Crystal	Symmetry	Method	Shear modulus [GPa]	Young's modulus [GPa]
Pt2CuAl	P4/mmm, tetragonal	r²SCAN	92	242